Simulation summary

| crystal | space group | case | method | remark | result |
|---|---|---|---|---|---|
| surface step HI* + Cl* → HCl* + I* on an Rh(111) slab carrying 6.0 preadsorbed Cl atoms per nm² | - | cell cross-section 1.01 nm^2 | r2SCAN+rVV10//rev-vdW-DF2 | not checked against measurements; the slab's lower magnetic state isn't used | reaction energy (each species adsorbed separately) -0.65 eV |
| monoclinic HfO₂ | - | complex formed by substitutional Ca on the Hf site and substitutional N on the O site, charge -2, spin 1/2, on the O site with 4 Hf at a mean 2.20 Å, about C1 symmetry, nucleus: O with 3 Hf at 2.11 to 2.16 Å and 1 Ca at 2.28 Å, 2.76 Å from the atom with the most spin | PBEsol on HSE06 geometries | - | isotropic ¹⁷O hyperfine coupling a -8.03 MHz; axial ¹⁷O hyperfine coupling b (A∥ = a + 2b) -4.77 MHz; quadrupole coupling eQVzz/h of ¹⁷O 1.52 MHz; net spin on the atom (in its Voronoi cell) 0.028 electrons |
| amorphous GaZnO_x (Ga/Zn = 1/1) | - | O atom (neighbours Ga at 1.86 Å (which has 4 O), Ga at 1.94 Å (4 O), Zn at 2.10 Å (4 O), Zn at 2.25 Å (5 O); 2.4 Å from the defect) at an O vacancy holding one H (charge +1; as H on metal; the missing O was bonded to 1 Ga and 2 Zn; nearest metals Zn at 2.0 Å, Ga at 2.1 Å, Zn at 2.3 Å, Ga at 2.9 Å and Ga at 3.2 Å) | r2SCAN | such values missed their lab check; a learned potential made the glass; the sign means little, as η is near 1 | quadrupole coupling C_Q of ¹⁷O 2.07 MHz; field-gradient asymmetry η 0.84 |
| an As vacancy near the interface of HfO2 on In-terminated InAs(001) | - | 1.9 Å into the InAs from interface 1, the upper cation-terminated (001) face of InAs against HfO2, at a site bonded to 4 In | HSE06 | one site in one model; not converged with the cell's size; this method missed its lab check | transition level above valence band of InAs (+3/+1) 0.16 eV; transition level below conduction band of InAs (+3/+1) 0.08 eV; transition level above valence band of amorphous HfO2 (+3/+1) 2.64 eV; transition level below conduction band of amorphous HfO2 (+3/+1) 2.91 eV |
| reaction Al(CH3)* → Al* + CH3* on Al-terminated Al3Ti(110) precovered with 10.7 C per nm² | - | cell cross-section 1.4 nm^2 | harmonic transition-state theory on optB88-vdW//rev-vdW-DF2 | the same calculation in rev-vdW-DF2 missed its lab check on clean surfaces' barriers; the surface itself rearranges; the layer has a lower arrangement that the search missed; the saddle has no imaginary mode on a rigid slab; may include a further rebuilding of the surface | log10 of the forward rate constant in s⁻¹ (200 °C) 4.6; log10 of the forward rate constant in s⁻¹ (300 °C) 5.9; log10 of the forward rate constant in s⁻¹ (400 °C) 6.8 |
| diffusion of the interstitial H along the Σ5 (310)[001] symmetric tilt grain boundary in rock-salt TiN | - | - | r2SCAN | not checked against measurements | migration barrier in the easiest direction minus the bulk's 0.91 eV |
| monoclinic Ga₂O₃ | - | complex formed by substitutional N on the O site and a Li interstitial, charge 0, on the O site with 4 Ga at 1.87 to 2.07 Å, atom: Li with 4 O at 1.77 to 2.13 Å and 2 Ga at 2.30 to 2.34 Å, part of the defect | HSE06 ΔSCF on r2SCAN geometries | such values missed their lab check, which had only other elements | core-level Li 1s binding-energy shift (relative to Li on Ga's site at charge -2) 1.53 eV |
| zincblende SiGe | - | substitutional Hg on the Si site, an ordered alloy, charge +1, spin 3/2, about Td symmetry, nucleus: Hg with 4 Ge at 2.59 to 2.60 Å, part of the defect and with the most spin | r2SCAN on HSE06 geometries | the ground state is unsure; probably depends on the cell's size; sensitive to the k-mesh | net spin on the atom (in its Voronoi cell) 0.289 electrons |
| amorphous InZnO_x (In/Zn = 2/1) | - | metal with the most spin at an O vacancy holding one H (charge 0; with one electron trapped on metals) | HSE06 on r2SCAN geometries | not checked against measurements; a learned potential made the glass; this method's Ga and In couplings were 30 to 70% too small in two measured radicals; the isotropic part lacks core polarization; such forms are almost never the stable ones; most sites may ionize in a larger cell; some sites aren't minima in HSE06; some sites ionize in HSE06; some sites have a separate and much higher structure than the next lower charge's | isotropic ¹¹⁵In hyperfine coupling (mean over 11 sites where that is In) 2891 MHz; isotropic ¹¹⁵In hyperfine coupling (lowest of 11 sites where that is In) 1027 MHz; isotropic ¹¹⁵In hyperfine coupling (highest of 11 sites where that is In) 5174 MHz; scatter (1σ) of the isotropic ¹¹⁵In hyperfine coupling (over 11 sites where that is In) 1328 MHz; isotropic ¹¹⁵In hyperfine coupling (mean over the 3 sites where it's bonded to 3 O) 2892 MHz; isotropic ¹¹⁵In hyperfine coupling (mean over the 6 sites where it's bonded to 4 O) 2838 MHz |
| C at the bcc W Σ19 (116)[11̄0] symmetric tilt boundary | - | one impurity atom per 0.62 nm² | r2SCAN | only its sign was checked against measurements; the host has moments that may be an artifact | Rice-Wang change in the work of separation per solute atom (negative if embrittling) (solute at its most stable site on either fracture surface) -0.76 eV; change in the work of separation per area (solute at its most stable site on either fracture surface) -0.20 J/m² |
| wurtzite AlN | P6₃mc | complex formed by a N vacancy defect and a H interstitial, charge -2, Cs symmetry, local vibrational mode: the highest of 3 | r2SCAN | - | harmonic wavenumber 2119 cm-1; harmonic wavenumber (D in place of the defect's H) 1512 cm-1 |
| Ru at the coincidence-lattice interface between Rh(111) and Si-terminated 3C-SiC(111) | - | solute occupying the most compressed Rh site, one per 0.75 nm², surface cells matched 4:3, rotated by 30°, SiC strained 0.7% and 0.7% | r2SCAN | not checked against measurements; an idealized interface, with no sites tried inside the SiC | segregation energy from a substitutional site in bulk Rh (negative if bound) 0.02 eV |
| the aqueous oxidation of the Si-Si bond of SiH2-Si on an edge of a ten-atom cage cut from silicon and capped with H, as on a (100) face (a cluster model of silicon) by H2O2 with HCl | - | 3 further explicit waters, etchant at 1 mol/L, its parts already together, one-step oxidation | ωB97M-V/SMD//B3LYP-D4 | this method missed its lab check | gas-phase electronic part of the Gibbs energy barrier at 25 °C 113.1 kJ/mol; continuum solvation part of the Gibbs energy barrier at 25 °C -36.8 kJ/mol; zero-point part of the Gibbs energy barrier at 25 °C -1.8 kJ/mol; thermal enthalpy part of the Gibbs energy barrier at 25 °C 0.5 kJ/mol; entropic (-TΔS) part of the Gibbs energy barrier at 25 °C 55.5 kJ/mol |
| amorphous GaZnO_x (Ga/Zn = 5/1) | - | O atom (of a hydroxyl; neighbours Ga at 1.87 Å (which has 4 O), Ga at 2.19 Å (5 O); H at 0.972 Å; 0.97 Å from the defect) at interstitial H (charge +1; as a hydroxyl; nearest metals Ga at 2.3 Å, Ga at 2.8 Å, Ga at 2.9 Å, Zn at 2.9 Å and Ga at 3.1 Å) | r2SCAN | not checked against measurements; a learned potential made the glass; without the cell's charged background, about 0.2 eV higher per unit of positive charge; with the core hole its sign may differ | initial-state O 1s binding-energy shift (relative to its element's mean in the defect-free film) 0.79 eV; initial-state O 1s binding-energy shift (relative to the same atom without the defect) 0.83 eV |
| clean gold (111) surface | - | ordered monolayer of C6H6O (R-OH → RO* + ½ H2, R = phenyl), molecules packed at 3.43 per nm², 1 to a cell | optB88-vdW on rev-vdW-DF2 geometries | not checked against measurements; noisy by about 0.05 eV; without the herringbone reconstruction | work function of the uncoated surface 5.49 eV |
| the gas-phase protolysis In(CH3O)2F + CH3OH → In(CH3O)3 + HF | - | - | ωB97X-D3(BJ) | - | In-F distance (reacting bond in the first reactant) 1.96 Å; In-F Mayer bond order (reacting bond in the first reactant) 0.82; Hirshfeld charge on the In in the first reactant 0.86 e; H-O distance (reacting bond in the second reactant) 0.96 Å; H-O Mayer bond order (reacting bond in the second reactant) 0.98 |
| RuAl | Pm-3m | adsorbed atomic O on the (110) surface, unreconstructed, with the step along [1-11], on the vicinal (5 4 -1) surface with terraces 10.9 Å wide, one O per 10.3 Å of step, with O at the step, bonded to 1 Al of the step's edge and 1 Ru of the step's edge | PBEsol | converged only to about 0.04 eV | change in the work function from the clean surface's 0.23 eV |
| theta-Al2O3 | C2/m | Ga on Al's site next to a vacancy of Al, charge -2, spin 1/2, on the Al site with 4 O at a mean 1.77 Å and the Al site with 4 O at a mean 1.77 Å, about C1 symmetry, nucleus: Al with 6 O at 1.84 to 2.05 Å, 1.89 Å from the atom with the most spin | DD-PBE0 on HSE06 geometries | the isotropic part lacks core polarization | isotropic ²⁷Al hyperfine coupling a -25.1 MHz; axial ²⁷Al hyperfine coupling b (A∥ = a + 2b) 1.19 MHz |
| amorphous indium gallium zinc oxide with an atomic ratio of In:Ga:Zn = 3:2:1 | - | In atom (bonded to 5 O; to 6 O without the defect; 2.42 Å from the defect) at an O vacancy (charge 0; the missing O was bonded to 1 In, 1 Ga and 2 Zn; nearest metals Ga at 1.7 Å, Zn at 2.0 Å, In at 2.4 Å, Zn at 2.5 Å and Ga at 3.2 Å) | HSE06 on r2SCAN geometries | such values missed their lab check, which had only other elements; a learned potential made the glass | quadrupole coupling C_Q of ¹¹⁵In -160 MHz |
| Si–Si bond rupture in aqueous medium with HF₂⁻ as the etching species (silicon represented by the cluster SiF₃–SiH₂F) | - | with 3 extra explicit water molecules and 1 M etchant, via an associative route | ωB97M-V/SMD//B3LYP-D4 | this method missed its lab check | Gibbs energy barrier at 25 °C (largest rise from the reactants or any minimum reached first) 55.0 kJ/mol; log10 of the Eyring rate per bond in s⁻¹ (25 °C, 1 mol/L of etchant) 3.2 |
| TaN | P6̄2m | migration of the Br interstitial, in its stable configuration Br displaces N and occupies its site, along [001], where diffusion is fastest, Br₂ pressure of 1 bar, dilute limit assumed, compound formation neglected | r2SCAN+rVV10 + harmonic transition-state theory on rescaled r2SCAN geometries and vibrations | not checked against measurements; the small cell strains the interstitial, raising its energy; the small cell strains the saddle, raising its energy; one saddle of the network is mostly a move of host atoms, with an assumed prefactor; a lower path may have been missed | log10 of the permeability in atoms/(m s) (100 °C) -154.4; log10 of the permeability in atoms/(m s) (400 °C) -77.8; log10 of the permeability in atoms/(m s) (800 °C) -42.3 |
| gas-phase protolysis TaH3Cp2 + N2H4 → TaH2(NH2NH)Cp2 + H2 | - | - | PBE0-D3(BJ)//ωB97X-D3(BJ) | the same calculation in ωB97M-V missed its lab check on transition metals' reaction enthalpies | reaction enthalpy at 298 K 20.6 kJ/mol |
| reaction Ir(C2H4)2(acac)(g) → Ir(s) + 2 CH2CO(g) + 2 C2H4(g) + 1/2 C2H2(g) + H2(g) | - | acac: acetylacetonate | RPBE//rev-vdW-DF2 | this method missed its lab check, putting depositions too far uphill | electronic reaction energy 3.35 eV; reaction free energy with each gas at 1 bar (200 °C) -0.62 eV; reaction free energy with each gas at 1 bar (300 °C) -1.33 eV; reaction free energy with each gas at 1 bar (400 °C) -2.03 eV |
| H/Ge(110) at a coverage of one H on every top-layer Ge atom | - | etch step (*Ge)(*GeH)2Ge• + CHF3(g) → (*Ge)(*GeH)2GeF + CHF2(g) (the dangling bond taking F from CHF3), supercell cross-section 1.36 nm² | HSE06-D3(BJ)//r2SCAN+rVV10 | this method missed its lab check on barriers; semilocal DFT tends to lower or remove radicals' barriers | activation barrier (from the adsorbed state) 1.66 eV; transition-state energy (relative to the separated reactants) 1.49 eV; reverse barrier (from the adsorbed products) 0.95 eV; overall barrier (largest rise from any state to a later one, desorption included) 1.66 eV |
| monoclinic ZrO₂ | - | substitutional Sc on the Zr site, charge +1, spin 1, about C1 symmetry, nucleus: Zr with 7 O at 2.06 to 2.25 Å, 2.19 Å from the atom with the most spin | PBEsol on HSE06 geometries | a lower, rearranged state exists; the isotropic part is numerically unsure by about 3 MHz; the isotropic part lacks core polarization | isotropic ⁹¹Zr hyperfine coupling a 4.03 MHz |
| reduced-density amorphous InGaZnO₄ (ρ = 5.24 g cm⁻³) | - | O atom (neighbours Ga at 1.79 Å (which has 3 O), Zn at 2.03 Å (4 O), In at 2.14 Å (3 O); 2.65 Å from the defect) at an O vacancy holding one H (charge 0; as H on metal; the missing O was bonded to 2 Ga and 1 Zn; nearest metals Ga at 1.8 Å, Ga at 1.8 Å, In at 3.0 Å, Zn at 3.1 Å and Zn at 4.0 Å) | r2SCAN | a learned potential made the glass; this form is never the stable one in HSE06 | net s spin on the atom (in its PAW sphere) 0.005 electrons; net p spin on the atom (in its PAW sphere) 0.051 electrons |
| trigonal LiNbO₃ | - | substitutional Sc on the Li site, Δμi = 0 for all elements, relative to the elemental phases | rev-vdW-DF2 with HSE06 band edges | not checked against measurements | formation energy with Fermi level in mid gap -4.64 eV; most stable charge with Fermi level in mid gap 2 e |
| RuOF4* dissociation to RuF4* + O* on CO/Ru(0001) with 7.9 CO species/nm² | - | 1.02 nm² cell | harmonic transition-state theory on RPBE//rev-vdW-DF2 | may be too fast, as any rise to the separated fragments isn't counted | log10 of the forward rate constant in s⁻¹ (200 °C) 11.3; log10 of the forward rate constant in s⁻¹ (300 °C) 11.6; log10 of the forward rate constant in s⁻¹ (400 °C) 11.8; log10 of the reaction probability per collision from the gas (300 °C, if the layer doesn't block it) 0.0 |
| RhSi | Pnma | W migration by the interstitial mechanism, axes b < a < c | RPBE on r2SCAN geometries | not checked against measurements | migration barrier (along [010]) 0.93 eV; migration barrier (within the (100) plane) 1.26 eV; migration barrier (in all three dimensions) 1.32 eV; solution energy at the highest saddle (against bulk W) 5.28 eV; energy of the true interstitial above the lowest form, where it takes a host atom's site 0.41 eV; migration barrier as a true interstitial, never resting on a host atom's site 0.52 eV |
| amorphous In-Ga oxide (In:Ga = 1:2) | - | O atom (neighbours Ga at 1.83 Å (which has 4 O), Ga at 1.85 Å (4 O), In at 2.09 Å (6 O); 3.5 Å from the defect) at an O vacancy (charge +2; the missing O was bonded to 1 In and 2 Ga; nearest metals In at 2.4 Å, Ga at 2.5 Å, Ga at 2.6 Å, Ga at 2.8 Å and Ga at 3.2 Å) | r2SCAN | such values missed their lab check; a learned potential made the glass; includes a lasting rearrangement of the glass | quadrupole coupling C_Q of ¹⁷O 5.23 MHz; field-gradient asymmetry η 0.26 |
| O at the Σ5 (210)[001] symmetric tilt grain boundary in fcc Ag | - | one solute atom per 0.75 nm² | PBEsol | only its sign in r2SCAN was checked against measurements | Rice-Wang change in the work of separation per solute atom (negative if embrittling) (solute at its most stable site on either fracture surface) -0.57 eV |
| thermal atomic layer deposition of CoSi₂ from CoH(PF₃)₄ followed by SiH₃N(CH₃)₂ on the Si-terminated CoSi₂(111) surface | - | doses: 10 Pa for 2 s then 100 Pa for 10 s, with 5 s purges | a mean-field microkinetic model on optB88-vdW//rev-vdW-DF2 (worse than guessing on published processes) | this model missed its lab check; growth from the precursor alone may be false; saturation is unsure, as dense layers rebuild the surface; no growth of CoSi2; that may be false, as this functional puts deposition too far uphill | net Co growth per cycle (100 °C) 0.00 atoms/nm²; net Si growth per cycle (100 °C) 0.00 atoms/nm²; net Co growth per cycle (200 °C) 0.00 atoms/nm²; net Si growth per cycle (200 °C) 0.00 atoms/nm² |